{"formula": "TeSeO6", "sg": "C2", "xc": "DFT-LDA", "remark": "doubtful: it includes the strain energy of another functional's geometry", "mixing enthalpy with respect to C2/m TeO3 and C2/m SeO3 [meV atom⁻¹]": 13.71}